1. bare Rh(111), surface Rh atom (bonded to 9 Rh, and to Zn of the adsorbate; level with the adsorbate-free surface's top heavy atom; one of 3 alike) beside reacted ZnEt2 (split into C2H5Zn (on Rh) and C2H5 (on Rh)), coverage 1.01 per nm²: RPBE ΔSCF on r2SCAN+rVV10 geometries (remark: its lab check passed, but had no case like this; other products may be lower) core-level Rh 3d5/2 binding energy (from the Fermi level, calibrated to one measured line) 306.80 eV, core-level Rh 3d5/2 binding-energy shift (relative to the substrate's own line) -0.42 eV